Calculated properties

## hafnia (HfO2) (Pca21, no. 29), (010) surface, 15.0 Å film
WC results
calculated band gap: 3.68 eV
observed: bulk HfO2 (phase not stated): band gap = 5.8 eV (approximate value)

## Hf4TeS7, sheet
PBEsol results
hole mass (harmonic mean over directions): 0.214 m_e

## GeSiO4 (C2221), (110) surface, 10.0 Å film
vdW-DF-cx results
electron affinity: 4.22 eV

## SnGe (P63/mmc, no. 194), (11-20) surface, 4.1 Å film
PBE results
mean distance to the nearest neighbour: 2.907 Å
distance between the film's outermost nuclei: 3.047 Å
shortest distance between two atoms: 2.907 Å

## antimony(III) telluride (Sb2Te3) (R-3m, no. 166), nanosheet, 3 layers
revPBE+D3(BJ) results
calculated band gap: 0.29 eV
observed: bulk Sb2Te3 (rhombohedral, R-3m): band gap = 0.3 eV

## rubidium graphite (RbC8) (P6/mmm, no. 191), (10-10) surface, 12.9 Å film
PET-OMat-S (machine-learned potential) results
surface energy: 2.43 J/m²

## BaSrSnTiO6 (F-43m)
RPBE results
energy of formation: -2.43 eV per atom

## CsSrBr3 (Pnma), (100) surface, 8.4 Å film
PBEsol results
ionization potential: 6.55 eV

## IrPt3Si4 (Pm, no. 6), point defect Ga_Pt (site 2 of 3), 16.7% Ga
r²SCAN results
lattice constant a: 5.523 Å
lattice constant b: 3.637 Å
lattice constant c: 5.971 Å
mean distance from the doped site to its 10 nearest neighbours: 2.699 Å
change in volume per atom: 1.265 %

## BiGaO3 (R3c, no. 161)
PBEsol results
calculated band gap: 2.81 eV

## Rb2NiTe2 (Immm), (010) surface, 16.3 Å film
rev-vdW-DF2 results
calculated band gap: 0.00 eV

## TaAg (P4/nmm, no. 129)
r²SCAN results
lattice constant a: 3.402 Å
lattice constant c: 6.122 Å
density: 13.53 g/cm³
mean distance to the nearest neighbour: 2.794 Å
shortest distance between two atoms: 2.788 Å

## LaY (P63/mmc, no. 194), (10-10) surface, 12.7 Å film
r²SCAN results
work function: 3.17 eV

## RbLiO (P63/mmc, no. 194)
LDA results
lattice constant a: 3.411 Å
lattice constant c: 8.526 Å

## molybdenum (Mo), (110) surface, 8.9 Å film
PBE+rVV10L results
density of states within about 0.2 eV of the Fermi level: 0.965 states/eV per atom

## δ-zinc dichloride, (100) surface, 9.6 Å film
HSE06@PBE results
electron affinity: 3.43 eV